r2SCAN+U run on orthorhombic perovskite scandium chromite finished: Sc-projected mean phonon frequency = 261 cm-1, Cr-projected mean phonon frequency = 332 cm-1, O-projected mean phonon frequency = 460 cm-1
r2SCAN+rVV10 run on tetragonal Hg₂Se₄Sn (I4̄, No. 82) finished: Hg-projected mean phonon frequency = 59 cm-1, Sn-projected mean phonon frequency = 141 cm-1, Se-projected mean phonon frequency = 141 cm-1
r2SCAN+rVV10 run on trigonal bismuth monotelluride (P3̄m1, No. 164) finished: Bi-projected mean phonon frequency = 70 cm-1, Te-projected mean phonon frequency = 90 cm-1
r2SCAN meta-GGA run on Sr3Cu2Fe2O5Se2 (I4/mmm) finished: Sr-projected mean phonon frequency = 128 cm-1, Cu-projected mean phonon frequency = 95 cm-1, Fe-projected mean phonon frequency = 252 cm-1, O-projected mean phonon frequency = 365 cm-1, Se-projected mean phonon frequency = 146 cm-1
r2SCAN+rVV10 run on VO3 (C2/m) finished: ⟨ωph⟩ = 414 cm-1, first-moment Debye temperature = 794 K, largest gap in the phonon spectrum = 464 cm-1, ZPVE = 76.9 meV per atom, specific heat at constant volume at 298 K = 0.730 kJ/(kg K)
r2SCAN meta-GGA run on cubic F₁₉Mg₆Sr₄ (I23, No. 197) finished: ⟨ωph⟩ = 261 cm-1, first-moment Debye temperature = 501 K, largest gap in the phonon spectrum = 10 cm-1, ZPVE = 48.6 meV per atom, specific heat at constant volume at 298 K = 0.724 kJ/(kg K)
r2SCAN+rVV10 run on orthorhombic digallium pentatelluride (Cmc2₁, No. 36) finished: Ga-projected mean phonon frequency = 157 cm-1, Te-projected mean phonon frequency = 98 cm-1
r2SCAN+rVV10 run on monoclinic Cl₈Hg₂PdTl₂ (C2/m, No. 12) finished: Tl-projected mean phonon frequency = 41 cm-1, Hg-projected mean phonon frequency = 67 cm-1, Pd-projected mean phonon frequency = 155 cm-1, Cl-projected mean phonon frequency = 165 cm-1
r2SCAN meta-GGA run on B2 GaRu finished: Ru-projected mean phonon frequency = 148 cm-1, Ga-projected mean phonon frequency = 185 cm-1
r2SCAN meta-GGA run on tetragonal F₄La₂S₂Sr (I4/mmm, No. 139) finished: Sr-projected mean phonon frequency = 152 cm-1, La-projected mean phonon frequency = 122 cm-1, S-projected mean phonon frequency = 225 cm-1, F-projected mean phonon frequency = 246 cm-1
r2SCAN+U run on rhombohedral CoF₆Ge (R3̄, No. 148) finished: Co-projected mean phonon frequency = 215 cm-1, Ge-projected mean phonon frequency = 316 cm-1, F-projected mean phonon frequency = 338 cm-1
r2SCAN+U run on trigonal CoIrO₆Zn (P3̄1c, No. 163) finished: ⟨ωph⟩ = 386 cm-1, first-moment Debye temperature = 741 K, largest gap in the phonon spectrum = 60 cm-1, ZPVE = 71.9 meV per atom, specific heat at constant volume at 298 K = 0.400 kJ/(kg K)
r2SCAN meta-GGA run on orthorhombic CuHfS₃Tl (Cmcm, No. 63) finished: Tl-projected mean phonon frequency = 38 cm-1, Cu-projected mean phonon frequency = 127 cm-1, Hf-projected mean phonon frequency = 104 cm-1, S-projected mean phonon frequency = 248 cm-1
r2SCAN+rVV10 run on monoclinic magnesium hexafluoroantimonate (C2, No. 5) finished: Mg-projected mean phonon frequency = 326 cm-1, Sb-projected mean phonon frequency = 244 cm-1, F-projected mean phonon frequency = 334 cm-1
r2SCAN+rVV10 run on orthorhombic Ga2Se3 (Imm2) finished: Ga-projected mean phonon frequency = 176 cm-1, Se-projected mean phonon frequency = 151 cm-1
r2SCAN meta-GGA run on orthorhombic dirubidium peroxide (Immm, No. 71) finished: Rb-projected mean phonon frequency = 93 cm-1, O-projected mean phonon frequency = 313 cm-1
r2SCAN meta-GGA run on Fe8Co (I4/mmm) finished: Fe-projected mean phonon frequency = 222 cm-1, Co-projected mean phonon frequency = 225 cm-1
r2SCAN+rVV10 run on orthorhombic DyIS (Pmmn, No. 59) finished: Dy-projected mean phonon frequency = 107 cm-1, S-projected mean phonon frequency = 241 cm-1, I-projected mean phonon frequency = 76 cm-1
r2SCAN+rVV10 run on Hg2CdS3 (Cc) finished: Hg-projected mean phonon frequency = 55 cm-1, Cd-projected mean phonon frequency = 98 cm-1, S-projected mean phonon frequency = 244 cm-1
r2SCAN+U run on tetragonal BiIrMnO₆ (P4₂nm, No. 102) finished: ⟨ωph⟩ = 330 cm-1, first-moment Debye temperature = 634 K, largest gap in the phonon spectrum = 9 cm-1, ZPVE = 61.4 meV per atom, specific heat at constant volume at 298 K = 0.321 kJ/(kg K)
r2SCAN+U run on monoclinic NiO₁₀P₂V₂ (P2₁/c, No. 14) finished: Ni-projected mean phonon frequency = 222 cm-1, V-projected mean phonon frequency = 348 cm-1, P-projected mean phonon frequency = 646 cm-1, O-projected mean phonon frequency = 506 cm-1
r2SCAN meta-GGA run on TaNiB2 (Pnma) finished: Ta-projected mean phonon frequency = 152 cm-1, Ni-projected mean phonon frequency = 248 cm-1, B-projected mean phonon frequency = 600 cm-1
r2SCAN+rVV10 run on monoclinic Ba₅S₄Te (C2/m, No. 12) finished: Ba-projected mean phonon frequency = 87 cm-1, Te-projected mean phonon frequency = 94 cm-1, S-projected mean phonon frequency = 170 cm-1
r2SCAN+U run on NiScGaO4 (Imma) finished: Ni-projected mean phonon frequency = 221 cm-1, Sc-projected mean phonon frequency = 296 cm-1, Ga-projected mean phonon frequency = 243 cm-1, O-projected mean phonon frequency = 459 cm-1
r2SCAN+rVV10 run on tetragonal Cl₄STl₆ (P4/mnc, No. 128) finished: Tl-projected mean phonon frequency = 46 cm-1, S-projected mean phonon frequency = 190 cm-1, Cl-projected mean phonon frequency = 108 cm-1
r2SCAN meta-GGA run on famatinite Cu₃S₄Sb finished: Cu-projected mean phonon frequency = 116 cm-1, Sb-projected mean phonon frequency = 137 cm-1, S-projected mean phonon frequency = 248 cm-1
r2SCAN+rVV10 run on Cd5TeS4 (R3m) finished: ⟨ωph⟩ = 157 cm-1, first-moment Debye temperature = 301 K, largest gap in the phonon spectrum = 47 cm-1, ZPVE = 29.2 meV per atom, specific heat at constant volume at 298 K = 0.286 kJ/(kg K)
r2SCAN meta-GGA run on B2 potassium fluoride finished: K-projected mean phonon frequency = 139 cm-1, F-projected mean phonon frequency = 190 cm-1
r2SCAN meta-GGA run on tetragonal Ca₅Ge₃H (I4/mcm, No. 140) finished: Ca-projected mean phonon frequency = 155 cm-1, Ge-projected mean phonon frequency = 125 cm-1, H-projected mean phonon frequency = 843 cm-1
r2SCAN meta-GGA run on orthorhombic Ga₄O₇Sn (Pmn2₁, No. 31) finished: Ga-projected mean phonon frequency = 248 cm-1, Sn-projected mean phonon frequency = 122 cm-1, O-projected mean phonon frequency = 460 cm-1
r2SCAN meta-GGA run on triclinic BaH₂O₁₄P₄Si (P1̄, No. 2) finished: Ba-projected mean phonon frequency = 85 cm-1, H-projected mean phonon frequency = 1534 cm-1, Si-projected mean phonon frequency = 510 cm-1, P-projected mean phonon frequency = 651 cm-1, O-projected mean phonon frequency = 543 cm-1
r2SCAN meta-GGA run on AgZnAsO4 (I-4) finished: Ag-projected mean phonon frequency = 70 cm-1, Zn-projected mean phonon frequency = 179 cm-1, As-projected mean phonon frequency = 323 cm-1, O-projected mean phonon frequency = 453 cm-1